Computed values

crystal & space group & method & effective mass of electrons [m₀] & lab value \\
\hline
cubic cadmium fluoride & - & WC & 0.37 & electron mass = 0.4 m_e \\
CaGeN2 & R-3m & AM05 & 0.29 & - \\